Simulation summary

At the r2SCAN level, Mo transport along the (10-12)/[1-210] symmetric tilt grain boundary in hexagonal close-packed Ru (remark: this method missed its lab check) shows an activation energy including any defect formation (along [1-210]) of 3.88 eV, an activation energy including any defect formation (along [10-1-1]) of 4.22 eV, an activation energy in the easiest direction minus the bulk's of -1.38 eV and an activation energy in the easiest direction minus the bulk's, plus the segregation energy of -1.64 eV.

According to r2SCAN, Ti diffusion in bulk Mo (remark: this method missed its lab check) has an activation energy including any defect formation of 4.56 eV.